Calculated properties

Crystal	Space group	Functional	a-axis lattice thermal conductivity at 300 K (BTE, HSE06) [W/mK]	κph,b (300 K, HSE06 BTE) [W/mK]	BTE-predicted c-direction phonon thermal conductivity κph at 300 K in HSE06 [W/mK]	κ-weighted median phonon MFP (HSE06, BTE, 300 K) [nm]	κL,avg (300 K, isotopically pure, BTE, HSE06) [W/mK]	HSE06-BTE ratio of four-phonon to total scattering for heat-conducting modes at T = 300 K [%]
La2ZnO4	No. 62	HSE06	3.58	4.34	2.61	53.7	3.52	7.4